(001) surface of Pca2_1 HfO₂, polar axis c, with water at a chemical potential of -1.0 eV from a free molecule's energy at 0 K, lowest termination found, mean of both sides, with H⁺ taken off on the polarization's positive face and H⁺ added on its negative one
functional: r2SCAN+rVV10
remark: this method missed its lab check
surface energy: 1.05 J/m²

the (11-20) surface of wurtzite (P63mc) AlN, with water at a chemical potential of -1.5 eV from a free molecule's energy at 0 K, lowest termination found
functional: r2SCAN+rVV10
remark: this method missed its lab check
surface energy: 0.28 J/m²

(0001) surface of α (corundum, R-3c) Al2O3, with water at a chemical potential of -1.0 eV from a free molecule's energy at 0 K, lowest termination found
functional: r2SCAN+rVV10
remark: this method missed its lab check
surface energy: 1.40 J/m²

the (001) surface of rutile (P42/mnm) TiO2, with water at a chemical potential of -1.5 eV from a free molecule's energy at 0 K, lowest termination found
functional: r2SCAN+rVV10
remark: this method missed its lab check
surface energy: 1.61 J/m²

(211) surface of antipolar orthorhombic (Pbca) Hf0.5Zr0.5O2, long axis a, with water at a chemical potential of -1.5 eV from a free molecule's energy at 0 K, lowest termination found
functional: r2SCAN+rVV10
remark: this method missed its lab check
surface energy: 1.55 J/m²

(111) surface of Pca2_1 ZrO₂, polar axis c, with water at a chemical potential of -1.0 eV from a free molecule's energy at 0 K, lowest termination found, mean of both sides, with H⁺ taken off on the polarization's positive face and H⁺ added on its negative one
functional: r2SCAN+rVV10
remark: this method missed its lab check
surface energy: 1.07 J/m²

(101) surface of rutile (P42/mnm) SnO2, bare, lowest termination found
functional: r2SCAN+rVV10
remark: not checked against measurements
surface energy: 1.93 J/m²

(100) surface of rock salt (Fm-3m) MgO, bare, lowest termination found
functional: r2SCAN+rVV10
remark: not checked against measurements
surface energy: 1.28 J/m²